First-principles data

Crystal	Case	Functional	Remark	Result
gaseous Y(SiH3)Cl	name: chloro(silyl)yttrium	ωB97M-V//ωB97X-D3(BJ)	not checked against measurements	adiabatic ionization potential 6.32 eV
gaseous FeO(OH)	name: hydroxooxoiron	B2GP-PLYP-D3(BJ)//ωB97X-D3(BJ)	the quartet is spin-contaminated, so the true gap may differ much; a ground state's spin is unsure	E$_{elec}$(S = 3/2) − E$_{elec}$(S = 5/2) 0.43 eV
TS of the oxidative addition MoCl$_{4}$(g) + NH$_{3}$(g) → MoH(NH$_{2}$)Cl$_{4}$(g)	via the spin-triplet route	ωB97X-D3(BJ)	-	absolute frequency of the imaginary mode 75 cm⁻¹; Cl···N separation in the additional bonding contact between the reactants 2.34 Å; Mayer bond index of the additional Cl–N bond joining the two reactants 0.39; Hirshfeld charge of the first reactant fragment 0.00 e; net spin population (α − β) on the first reactant moiety 1.46
solution-phase oxidation by HO$_{2}$⁻ of the Si–Si linkage in SiH$_{2}$(OH)–SiF$_{3}$ (a cluster mimicking silicon, with water as solvent)	stepwise oxidation mechanism, 3 additional explicit waters, etchant concentration 1 mol/L	B3LYP-D4/C-PCM	this method missed its lab check	ΔG(lower → upper point) at T = 25 °C using the barrier-determining pair from ωB97M-V 22.1 kJ/mol